First-principles data

r2SCAN+rVV10 gives C6H16Cu2N2O12 in P-1 an effective mass of electrons of 33.00 m_e.
r2SCAN predicts that C2 Pd1 Rb2 in P-3m1 has an effective mass of electrons of 0.49 m_e.
HSE06 + SOC predicts that Cd1 Cu2 In2 Se5 in Cm has an effective mass of electrons of 0.09 m_e.
r2SCAN predicts that K2InCl5·H2O in Pnma has an effective mass of electrons of 0.55 m_e.
r2SCAN gives Ca2 Mo1 N3 in P-1 an effective mass of electrons of 1.00 m_e.
r2SCAN predicts that Ba8 N7 Ni6 in C2/c has an effective mass of electrons of 3.80 m_e.
r2SCAN gives Ba2Rh3O8 in C2/m an effective mass of electrons of 7.60 m_e.
r2SCAN+rVV10 predicts that C26H20N2O2S4 in P-1 has an effective mass of electrons of 6.50 m_e.
r2SCAN predicts that Bi1 O5 Pb1 V1 in C2/m has an effective mass of electrons of 1.30 m_e.
r2SCAN+rVV10 gives ordered EuI0.5Br1.5 in P63mc an effective mass of electrons of 0.72 m_e.
r2SCAN+rVV10 predicts that Ba2 Ga1 Sc1 Te5 in Cmc21 has an effective mass of electrons of 0.31 m_e.
r2SCAN+rVV10 gives As1 I1 Se2 Sr4 in P2/m an effective mass of electrons of 0.40 m_e.
r2SCAN+rVV10 predicts that Ba3PtS2 in Immm has an effective mass of electrons of 0.80 m_e.
r2SCAN gives RbNaBi2O4 in C2 an effective mass of electrons of 0.66 m_e.
r2SCAN gives LaMg2NbN4 in Pmn21 an effective mass of electrons of 0.72 m_e.
r2SCAN+rVV10 gives Ag1 Bi1 Cl6 Tl1 in C2 an effective mass of electrons of 5.00 m_e.